According to r²SCAN+rVV10, C15H19NO3 (space group P21, monoclinic) has a conduction-band effective mass of 18.00 mₑ.
At the r²SCAN+rVV10 level, PdC10N2H8Br2Cl2 (space group P-1, triclinic) shows a conduction-band effective mass of 20.00 mₑ.
According to r²SCAN+rVV10, C9H9F3N4O4 (space group P-1, triclinic) has a conduction-band effective mass of 7.80 mₑ.
According to r2SCAN meta-GGA, GaSb3(PO4)6 (space group R3) has a conduction-band effective mass of 0.74 mₑ.
At the r2SCAN meta-GGA level, Tl2CeUO6 (space group Fm-3m, cubic) shows a conduction-band effective mass of 47.00 mₑ.
According to r2SCAN meta-GGA, Ca4Mg4Ru3H22 (space group P-43m, cubic) has a conduction-band effective mass of 0.67 mₑ.
According to r²SCAN+U, RaLa3Ni2O8 (space group Amm2) has a conduction-band effective mass of 0.42 mₑ.
According to r2SCAN meta-GGA, lithium rubidium sulfate (space group P21/c, monoclinic) has a conduction-band effective mass of 0.58 mₑ.
At the r²SCAN+rVV10 level, C10H8CoN2S2 (space group C2/c, monoclinic) shows a conduction-band effective mass of 41.00 mₑ.
At the r2SCAN meta-GGA level, RbPbNbO4 (space group P21/m, monoclinic) shows a conduction-band effective mass of 0.95 mₑ.
At the r²SCAN+U level, CoIrF6 (space group R-3, rhombohedral) shows a conduction-band effective mass of 16.00 mₑ.
At the r²SCAN+rVV10 level, C16H24N6O10 (space group P-1, triclinic) shows a conduction-band effective mass of 14.00 mₑ.
At the r²SCAN+rVV10 level, C12H36AgBiI12N4 (space group P-1, triclinic) shows a conduction-band effective mass of 1.80 mₑ.
At the r2SCAN meta-GGA level, La2CuScSe5 (space group Cmc21, orthorhombic) shows a conduction-band effective mass of 1.30 mₑ.
According to r2SCAN meta-GGA, CsRb2CdF5 (space group Immm, orthorhombic) has a conduction-band effective mass of 0.51 mₑ.
At the r²SCAN+rVV10 level, Cr2S3 (space group R-3m) shows a conduction-band effective mass of 3.60 mₑ.
According to r2SCAN meta-GGA, Sr4N2HBr (space group R-3m) has a conduction-band effective mass of 0.86 mₑ.
According to r²SCAN+U, MnSnO4 (space group I41md) has a conduction-band effective mass of 1.10 mₑ.
At the r²SCAN+rVV10 level, Cr(C3H6O)2(SCN)2 (space group P-1) shows a conduction-band effective mass of 4.70 mₑ.
At the r²SCAN+rVV10 level, acetamide (C2H5NO) (space group R3c, rhombohedral) shows a conduction-band effective mass of 2.40 mₑ.
At the r²SCAN+U+rVV10 level, Tl2MnFeCl6 (space group C2/m) shows a conduction-band effective mass of 1.00 mₑ.
At the r²SCAN+rVV10 level, C20H22F4O6S2 (space group C2, monoclinic) shows a conduction-band effective mass of 4.60 mₑ.
At the r2SCAN meta-GGA level, KEuCu2F8 (space group I422, tetragonal) shows a conduction-band effective mass of 26.00 mₑ.
According to r²SCAN+rVV10, KSb2 (space group C2/m, monoclinic) has a conduction-band effective mass of 0.18 mₑ.